crystal, symmetry, system, method, result
monoclinic Fe₃CoPdNi(010) surface, "Cm, no. 8", thickness t = 7.2 Å, DFT (PBEsol), mean nearest-neighbour (NN) spacing 2.424 Å; geometric slab thickness excluding atomic radii 5.582 Å; shortest interatomic contact 2.375 Å
rhombohedral YbGePI, "R3m, no. 160", "free-standing 2D crystal, number of layers: 3", rev-vdW-DF2, mean nearest-neighbour (NN) spacing 2.770 Å; thickness d from the bottommost to the topmost atom 20.72 Å; average layer-to-layer distance 7.890 Å
monoclinic Au₅Ag(110) surface, "C2/m, no. 12", thickness t = 8.2 Å, DFT (PBEsol), mean nearest-neighbour (NN) spacing 2.763 Å; geometric slab thickness excluding atomic radii 6.934 Å; shortest interatomic contact 2.740 Å
monoclinic MgCu₂TiO₄(010) surface, "C2/m, no. 12", thickness t = 6.1 Å, DFT (PBE), mean nearest-neighbour (NN) spacing 1.868 Å; geometric slab thickness excluding atomic radii 4.832 Å; shortest interatomic contact 1.834 Å
Zn2Al3, C2/m, "(001) surface, 11.9 Å film", DFT (PBEsol), mean nearest-neighbour (NN) spacing 2.737 Å; geometric slab thickness excluding atomic radii 10.73 Å; shortest interatomic contact 2.730 Å
rhombohedral ScInO₃(0001) surface, "R3̄, no. 148", thickness t = 4.8 Å, r2SCAN meta-GGA, mean nearest-neighbour (NN) spacing 2.015 Å; geometric slab thickness excluding atomic radii 3.178 Å; shortest interatomic contact 1.993 Å
CoZnTe2, P-3m1, "(10-10) surface, 3.6 Å film", DFT (PBEsol), mean nearest-neighbour (NN) spacing 2.556 Å; geometric slab thickness excluding atomic radii 2.537 Å; shortest interatomic contact 2.549 Å
trigonal TiCrSb₂(101̄0) surface, "P3̄m1, no. 164", thickness t = 7.0 Å, DFT (PBEsol), mean nearest-neighbour (NN) spacing 2.697 Å; geometric slab thickness excluding atomic radii 5.831 Å; shortest interatomic contact 2.681 Å
ordered SnSe₀.₅S₁.₅, -, free-standing 2D crystal, DFT (PBE), mean nearest-neighbour (NN) spacing 2.625 Å; thickness d from the bottommost to the topmost atom 3.290 Å; unit-cell parameter a 7.481 Å; average nearest-neighbor distance around Se (CN = 3) 2.715 Å; average nearest-neighbor distance around S (CN = 3) 2.608 Å
Ta2AsP, Imm2, "(010) surface, 10.2 Å film", DFT (PBEsol), mean nearest-neighbour (NN) spacing 2.513 Å; geometric slab thickness excluding atomic radii 8.844 Å; shortest interatomic contact 2.459 Å
trigonal CrAsBr, "P3m1, no. 156", "free-standing 2D crystal, number of layers: 2", rev-vdW-DF2, mean nearest-neighbour (NN) spacing 2.478 Å; thickness d from the bottommost to the topmost atom 8.511 Å; average layer-to-layer distance 5.754 Å
rock-salt zinc oxide(001) surface, "Fm3̄m, no. 225", thickness t = 10.7 Å, DFT (PBEsol), mean nearest-neighbour (NN) spacing 2.122 Å; geometric slab thickness excluding atomic radii 8.573 Å; shortest interatomic contact 2.104 Å
L12 AuCu3, Pm-3m, "(111) surface, 8.6 Å film", DFT (PBEsol), mean nearest-neighbour (NN) spacing 2.574 Å; geometric slab thickness excluding atomic radii 6.505 Å; shortest interatomic contact 2.549 Å
monoclinic Sb₂SSeTe, "P2₁/m, no. 11", "free-standing 2D crystal, number of layers: 1", PBE+D3(BJ), mean nearest-neighbour (NN) spacing 2.754 Å; thickness d from the bottommost to the topmost atom 7.374 Å; unit-cell parameter a 4.042 Å; unit-cell edge length b 6.980 Å
orthorhombic dicobalt phosphide(001) surface, -, thickness t = 6.5 Å, DFT (PBEsol), mean nearest-neighbour (NN) spacing 2.166 Å; geometric slab thickness excluding atomic radii 5.030 Å; shortest interatomic contact 2.124 Å
NbCoPb, F-43m, "(110) surface, 8.5 Å film", DFT (PBEsol), mean nearest-neighbour (NN) spacing 2.447 Å; geometric slab thickness excluding atomic radii 7.036 Å; shortest interatomic contact 2.326 Å